Q: What does N12 give for the (001) surface of cubic CaZrF6 in Fm-3m (8.5 Å film)?
A: The computed E$_{g}$^dir is 6.844 eV.